{"compound": "La5Ru2Ga", "space_group": "#140", "method": "r2SCAN meta-GGA", "resistivity × MFP, worst axis [×10⁻¹⁶ Ω m²]": 33.0}
{"compound": "Sr2MgFeO6", "space_group": "#225", "method": "HSE06 hybrid DFT", "max abs(m) in Fe atomic spheres [μ_B]": 2.50, "max abs(m) in O atomic spheres [μ_B]": 0.20}